Simulation summary

| formula | space group | case | method | remark | result |
|---|---|---|---|---|---|
| Li2SiTe3 | Cmc21, #36 | - | r2SCAN+rVV10 with independent particles and r2SCAN+rVV10's gap, where absorption reaches 1 per μm | by direct transitions alone, 0.37 eV above the indirect gap | photon energy at α = 1 × 10⁴ cm⁻¹ 1.94 eV |
| InAl4Sb5 | Imm2, #44 | - | r2SCAN+rVV10 with independent particles and r2SCAN+rVV10's gap, where absorption reaches 1 per μm | by direct transitions alone, 0.42 eV above the indirect gap | photon energy at α = 1 × 10⁴ cm⁻¹ 1.70 eV |
| beta-potassium ditelluride | - | - | r2SCAN+rVV10 with independent particles and HSE06's gap, where absorption reaches 1 per μm | - | photon energy at α = 1 × 10⁴ cm⁻¹ 1.49 eV |
| CaAl2C2 | P-3m1, #164 | - | r2SCAN with independent particles and HSE06's gap, where absorption reaches 1 per μm | by direct transitions alone, 1.18 eV above the indirect gap | photon energy at α = 1 × 10⁴ cm⁻¹ 2.77 eV |
| PdBrCl | P21/c, #14 | - | an independent-particle absorption spectrum (r2SCAN+rVV10, shifted to HSE06's gap) | by direct transitions alone, 0.05 eV above the indirect gap | photon energy at α = 1 × 10⁴ cm⁻¹ 2.40 eV |
| bismuth sulfochloride | P3m1, #156 | - | r2SCAN+rVV10 with independent particles and r2SCAN+rVV10's gap, where absorption reaches 1 per μm | by direct transitions alone, 0.13 eV above the indirect gap | photon energy at α = 1 × 10⁴ cm⁻¹ 2.04 eV |
| KSb(BO3)2 | R-3, #148 | gap: HSE06, wavelength: 589, thickness: 500 | r2SCAN with independent particles and HSE06's gap, where absorption reaches 1 per μm | by direct transitions alone, 0.56 eV above the indirect gap | photon energy at α = 1 × 10⁴ cm⁻¹ 6.05 eV |
| HgCd2Br6 | C2/m | - | r2SCAN+rVV10 with independent particles and HSE06's gap, where absorption reaches 1 per μm | by direct transitions alone, 0.46 eV above the indirect gap | photon energy at α = 1 × 10⁴ cm⁻¹ 3.61 eV |
| Bi(NH2)Se | Immm | - | r2SCAN with independent particles and optB86b-vdW's gap, where absorption reaches 1 per μm | - | photon energy at α = 1 × 10⁴ cm⁻¹ 0.67 eV |
| LaSbO3 | I4mm, #107 | - | r2SCAN with independent particles and G0W0's gap, where absorption reaches 1 per μm | - | photon energy at α = 1 × 10⁴ cm⁻¹ 3.34 eV |
| Sr7Ag2Al12O24 | R3m, #160 | - | r2SCAN with independent particles and HSE06's gap, where absorption reaches 1 per μm | by direct transitions alone, 0.16 eV above the indirect gap | photon energy at α = 1 × 10⁴ cm⁻¹ 2.83 eV |
| Cu2ZnGeSe4 | I-4 | - | an independent-particle absorption spectrum (r2SCAN, shifted to HSE06's gap) | - | photon energy at α = 1 × 10⁴ cm⁻¹ 1.12 eV; high-frequency dielectric constant ε_∞ in the independent-particle approximation 9.52; difference in optical absorption threshold between polarizations 0.08 eV; birefringence at 1550 nm 0.017; n(1550 nm) 3.20; calculated energy of the absorption threshold above the fundamental gap 0.07 eV |
| CuH | P63mc | - | an independent-particle absorption spectrum (r2SCAN, shifted to HSE06's gap) | by direct transitions alone, 0.93 eV above the indirect gap | photon energy at α = 1 × 10⁴ cm⁻¹ 2.43 eV |
| scandium oxybromide | Pmmn, #59 | - | r2SCAN+rVV10 with independent particles and HSE06's gap, where absorption reaches 1 per μm | by direct transitions alone, 0.30 eV above the indirect gap | photon energy at α = 1 × 10⁴ cm⁻¹ 5.11 eV |
| Ba3In2UO9 | P-3m1, #164 | - | r2SCAN+rVV10 with independent particles and HSE06's gap, where absorption reaches 1 per μm | by direct transitions alone, 0.88 eV above the indirect gap | photon energy at α = 1 × 10⁴ cm⁻¹ 4.08 eV |
| NbOBrCl | C2 | gap: HSE06, wavelength: 496, thickness: 500 | r2SCAN with independent particles and HSE06's gap, where absorption reaches 1 per μm | by direct transitions alone, 0.24 eV above the indirect gap | photon energy at α = 1 × 10⁴ cm⁻¹ 2.12 eV |
| CsMoAsO6 | Pnma | - | r2SCAN with independent particles and HSE06's gap, where absorption reaches 1 per μm | - | photon energy at α = 1 × 10⁴ cm⁻¹ 3.52 eV |
| RbSn2F5 | I4/mmm, #139 | - | an independent-particle absorption spectrum (r2SCAN+rVV10, shifted to HSE06's gap) | - | photon energy at α = 1 × 10⁴ cm⁻¹ 4.22 eV; high-frequency dielectric constant ε_∞ in the independent-particle approximation 3.44; difference in optical absorption threshold between polarizations 0.69 eV; calculated energy of the absorption threshold above the fundamental gap 0.00 eV |
| cesium pyrosulfate | C2, #5 | - | an independent-particle absorption spectrum (r2SCAN, shifted to HSE06's gap) | - | photon energy at α = 1 × 10⁴ cm⁻¹ 8.11 eV; high-frequency dielectric constant ε_∞ in the independent-particle approximation 2.28; ν_d 74.7; difference in optical absorption threshold between polarizations 0.30 eV; calculated energy of the absorption threshold above the fundamental gap 1.23 eV |
| calcium magnesium nitride | P-3m1, #164 | - | r2SCAN with independent particles and HSE06's gap, where absorption reaches 1 per μm | - | photon energy at α = 1 × 10⁴ cm⁻¹ 3.31 eV |
| Cs2U2O7 | C2/m | gap: HSE06, wavelength: 589, thickness: 500 | PBEsol with independent particles and HSE06's gap, where absorption reaches 1 per μm | - | photon energy at α = 1 × 10⁴ cm⁻¹ 3.94 eV |
| Li4Mg2ON2 | P-3m1, #164 | gap: HSE06, wavelength: 589, thickness: 500 | r2SCAN with independent particles and HSE06's gap, where absorption reaches 1 per μm | - | photon energy at α = 1 × 10⁴ cm⁻¹ 4.04 eV |
| tetragonal strontium magnesium tungstate | - | - | r2SCAN with independent particles and HSE06's gap, where absorption reaches 1 per μm | - | photon energy at α = 1 × 10⁴ cm⁻¹ 4.71 eV |
| stannous sulfate | Pnma, #62 | - | r2SCAN+rVV10 with independent particles and HSE06's gap, where absorption reaches 1 per μm | by direct transitions alone, 0.24 eV above the indirect gap | photon energy at α = 1 × 10⁴ cm⁻¹ 5.51 eV |
| LiAlGe2As4 | I-4, #82 | - | r2SCAN+rVV10 with independent particles and HSE06's gap, where absorption reaches 1 per μm | by direct transitions alone, 0.25 eV above the indirect gap | photon energy at α = 1 × 10⁴ cm⁻¹ 1.57 eV |
| gallium niobate | C2/m, #12 | - | r2SCAN with independent particles and HSE06's gap, where absorption reaches 1 per μm | by direct transitions alone, 0.38 eV above the indirect gap | photon energy at α = 1 × 10⁴ cm⁻¹ 5.50 eV |
| Mg3P2 | Ia-3 | - | r2SCAN with independent particles and HSE06's gap, where absorption reaches 1 per μm | 0.64 eV above the gap | photon energy at α = 1 × 10⁴ cm⁻¹ 2.89 eV |
| K2S | Pnma | - | r2SCAN+rVV10 with independent particles and HSE06's gap, where absorption reaches 1 per μm | - | photon energy at α = 1 × 10⁴ cm⁻¹ 3.54 eV |
| LuSBr | Pmmn, #59 | - | r2SCAN with independent particles and HSE06's gap, where absorption reaches 1 per μm | 0.61 eV above the gap | photon energy at α = 1 × 10⁴ cm⁻¹ 4.51 eV |
| Zn2SnSiSb4 | I-4, #82 | - | r2SCAN with independent particles and r2SCAN's gap, where absorption reaches 1 per μm | - | photon energy at α = 1 × 10⁴ cm⁻¹ 0.77 eV |
| tin selenide | Cmc21, #36 | - | r2SCAN+rVV10 with independent particles and HSE06's gap, where absorption reaches 1 per μm | by direct transitions alone, 0.16 eV above the indirect gap | photon energy at α = 1 × 10⁴ cm⁻¹ 1.11 eV |
| valentinite (antimony trioxide) | - | - | r2SCAN with independent particles and HSE06's gap, where absorption reaches 1 per μm | - | photon energy at α = 1 × 10⁴ cm⁻¹ 3.42 eV |